Calculated properties

crystal & case & method & remark & result \\
\hline
Si dangling bond (backed by two Si and one O) with added CH3 near the interface of HfO2/SiO2 on Si(001) & 0.5 Å inside the Si from interface 4, where its bottom (001) surface meets SiO$_{2}$ & HSE06 hybrid DFT & one site in one model; its depth differs with its charge & net spin moment (charge state 0) 0.00 μB \\
a regular Si-Si bond with added H and OH near the interface of SiO2 on Si0.75Ge0.25(001) strained to Si & 1.6 Å into the Si0.75Ge0.25 from interface 1 & HSE06 hybrid DFT & one site in one model; its depth differs with its charge & net spin moment (charge state +1) 1 μB; largest Hirshfeld spin of one atom, on Ge (charge state +1) 0.51 μB \\
Mo-site Re next to a Te-site O in an unsupported 2H-MoTe$_{2}$ monolayer & - & HSE06 hybrid DFT & such sites, shapes and spins missed their lab check & net spin moment (charge +1) 0.0 μB; distance from the Re atom to its nearest neighbour, O (charge +1) 2.04 Å; Bader charge of the Re atom (charge +1) 0.46 e; distance from the O atom to its nearest neighbour, Re (charge +1) 2.04 Å; Bader charge of the O atom (charge +1) -1.11 e; net spin moment (charge 0) 1 μB \\
interstitial O near the interface of Al2SiO5 on GaN(0001) & 0.4 Å into the amorphous Al2SiO5 from interface 2, the N face, (000-1), of GaN against Al2SiO5, bonded to 1 H + 1 N at charge 0, bonded to 2 Al at charge -2 & HSE06 hybrid DFT & one site in one model & net spin moment (charge state -2) 0.00 μB; length of the O atom's shortest bond, to Al (charge state -2) 1.681 Å; intrinsic atomic orbital (IAO) charge of the O atom (charge state -2) -0.96 e \\
N_O point defect close to the interface of amorphous Al$_{2}$O$_{3}$ on amorphous In$_{3}$GaZn$_{2}$O$_{8}$ & at a depth of 0.2 Å in amorphous Al$_{2}$O$_{3}$ from interface 1, 3-fold coordinated by Al & HSE06 hybrid DFT & one site in one model & net spin moment (charge state 0) 1 μB; length of the N atom's shortest bond, to Al (charge state 0) 1.840 Å; intrinsic atomic orbital (IAO) charge of the N atom (charge state 0) -0.78 e; largest Hirshfeld spin of one atom, on N (charge state 0) 0.72 μB \\
missing N atom near the interface of a Si$_{3}$N$_{4}$ film on Si(111) & at a depth of 3.2 Å in amorphous Si$_{3}$N$_{4}$ from interface 1, 3-fold coordinated by Si & HSE06 hybrid DFT & one site in one model & net spin moment (charge state -1) 0.00 μB; shortest distance across the vacancy, Si-Si (charge state -1) 2.42 Å \\
a Si vacancy near the interface of Si2N2O on Si(001) & 7.8 Å into the Si from interface 1, at a site bonded to 4 Si & HSE06 hybrid DFT & one site in one model & net spin moment (charge state 0) 0.00 μB; shortest distance across the vacancy, Si-Si (charge state 0) 2.85 Å \\
As vacancy plus H close to the interface between Al$_{2}$O$_{3}$ and the cation-terminated (001) face of In$_{0.5}$Ga$_{0.5}$As & depth 2.0 Å in In$_{0.5}$Ga$_{0.5}$As from interface 1, upper cation-terminated In$_{0.5}$Ga$_{0.5}$As(001)/Al$_{2}$O$_{3}$ interface & HSE06 hybrid DFT & one site in one model; the passivant doesn't stay bonded at the defect; its depth differs with its charge & net spin moment (charge state +1) 1 μB; length of the H atom's shortest bond, to O (charge state +1) 0.988 Å; intrinsic atomic orbital (IAO) charge of the H atom (charge state +1) 0.36 e; largest Hirshfeld spin of one atom, on In (charge state +1) 0.27 μB \\
Mo-substitutional Mg in freestanding ML 2H-MoSe$_{2}$ & - & HSE06 hybrid DFT & the spin is unsure; such sites, shapes and spins missed their lab check & net spin moment (charge 0) 2 μB; net spin moment (charge -1) 3 μB \\
C interstitial near the amorphous Al$_{2}$O$_{3}$/amorphous InGaZn$_{4}$O$_{7}$ interface & 1.3 Å into the amorphous Al2O3 from interface 2, bonded to 2 O + 1 Zn at charge +2, bonded to 1 Al + 1 In + 2 O at charge 0 & HSE06 hybrid DFT & one site in one model; its depth differs with its charge & net spin moment (charge state +2) 0.00 μB; length of the C atom's shortest bond, to O (charge state +2) 1.270 Å; intrinsic atomic orbital (IAO) charge of the C atom (charge state +2) 0.11 e \\
Ga on Al's site near the interface of Al2O3 on GaN(0001) & 1.7 Å into the amorphous Al2O3 from interface 1, the Ga face, (0001), of GaN against Al2O3, at a site bonded to 5 O & HSE06 hybrid DFT & one site in one model & net spin moment (charge state 0) 0.00 μB; length of the Ga atom's shortest bond, to O (charge state 0) 1.827 Å; intrinsic atomic orbital (IAO) charge of the Ga atom (charge state 0) 1.17 e \\
W-site Nb next to a Se-site O in an unsupported 2H-WSe$_{2}$ monolayer & - & HSE06 hybrid DFT & such sites, shapes and spins missed their lab check & net spin moment (charge +1) 0.0 μB; distance from the Nb atom to its nearest neighbour, O (charge +1) 2.01 Å; Bader charge of the Nb atom (charge +1) 1.68 e; distance from the O atom to its nearest neighbour, Nb (charge +1) 2.01 Å; Bader charge of the O atom (charge +1) -1.18 e; net spin moment (charge 0) 1 μB \\
an N vacancy with added H near the interface of HfO2 on GaN(0001) & 1.5 Å into the GaN from interface 1, the Ga face, (0001), of GaN against HfO2 & HSE06 hybrid DFT & one site in one model; the passivant doesn't stay bonded at the defect; its depth differs with its charge & net spin moment (charge state +2) 0.00 μB; length of the H atom's shortest bond, to O (charge state +2) 1.002 Å; intrinsic atomic orbital (IAO) charge of the H atom (charge state +2) 0.38 e \\
O vacancy with added N near the interface of amorphous Al$_{2}$O$_{3}$ on monolayer MoS$_{2}$ & 1.5 angstroms inside the Al$_{2}$O$_{3}$ (amorphous) from interface 1 & HSE06+D3(BJ) & one site in one model & net spin moment (charge state -1) 0.00 μB; length of the N atom's shortest bond, to Al (charge state -1) 1.793 Å; intrinsic atomic orbital (IAO) charge of the N atom (charge state -1) -1.19 e \\
substitutional W at the Mo site in a freestanding 2H-MoS$_{2}$ monolayer under a tensile biaxial strain of 4% & - & HSE06 hybrid DFT & such sites, shapes and spins missed their lab check & net spin moment (charge 0) 0.0 μB; distance from the W atom to its nearest neighbour, S (charge 0) 2.42 Å; Bader charge of the W atom (charge 0) 1.56 e \\
one NO molecule on free-standing 1L h-BN with a double-ring V10 pore, its 8 pore-edge atoms each carrying one H & the relaxed defect's two sides differ, and one is called the upper, in its physisorption well on the upper side on the way in & RPBE-D3(0) on r2SCAN+rVV10 geometries & - & net spin moment 1 μB \\